Compound & Symmetry & System & Functional & Remark & Substitution energy [eV] \\
\hline
open-framework Si (Si24) & Cmcm & Ti$_{Si}$ center (site 3 of 3), 1/36 substitution & LDA & doubtful: it includes the strain energy of another functional's geometry & 2.42 \\
P1 Pd1 Sc1 & P31m & Pt$_{Pd}$ center, 1/9 substitution & r2SCAN & - & -0.08 \\
MgAu7Al2 & Fmmm & Ag substituting for Au (11-fold site), 1 in 21 & OFR2 & doubtful: it includes the strain energy of another functional's geometry & 0.36 \\
Ag1 As1 Ga2 Se2 & I-4m2 & Sn$_{Ga}$ center, 1/10 substitution & LDA & doubtful: it includes the strain energy of another functional's geometry & 1.14 \\
V3Co & Pm-3n & W substituting for V, 1 in 24 & AM05 & doubtful: it includes the strain energy of another functional's geometry & 0.45 \\
B3 Ca4 La1 O10 & Cm & Cl$_{O}$ center (site 2 of 6), 1/20 substitution & HSE06 & - & 5.15 \\
Cd1 Se4 Y2 & I4$_1$/amd & S$_{Se}$ center, 1/16 substitution & LDA & doubtful: it includes the strain energy of another functional's geometry & -0.49 \\
Cr3Si-type Mo$_3$Pt & - & Nb$_{Mo}$ center, 1/24 substitution & rMS-RPBEl & doubtful: it includes the strain energy of another functional's geometry & -0.53 \\
SrPtIn & P31m & Cd substituting for In, 1 in 9 & PET-MAD-S 1.6 (machine-learned potential) & - & 0.37 \\
hexagonal GaTe & - & Co$_{Te}$ center, 1/16 substitution & rVV10 & - & 3.24 \\
Ca1 Ga4 Ir1 & Pmma & Hg$_{Ga}$ center (next to 2 Ca, 8 Ga and 2 Ir), 1/16 substitution & PBEsol & - & 0.45 \\
chalcostibite CuSbS2 & Pnma & C substituting for S (3-fold site), 1 in 16 & r2SCAN+SOC & - & 4.24 \\
B2 NiAl & Pm-3m & Ag$_{Al}$ center, 1/16 substitution & MACE-MPA-0 (machine-learned potential) & - & 1.60 \\
Mg7 Sb1 & P-6m2 & Cd$_{Mg}$ center (site 2 of 3), 1/42 substitution & rSCAN & doubtful: it includes the strain energy of another functional's geometry & -0.29 \\
Au3 Bi1 Pd12 & P4/mmm & Li$_{Pd}$ center (site 3 of 5), 1/24 substitution & PET-OMat-S (machine-learned potential) & - & -1.13 \\
Mo1 O5 V1 & Cm & N$_{O}$ center (next to 1 Mo), 1/20 substitution & r2SCAN & - & 3.09 \\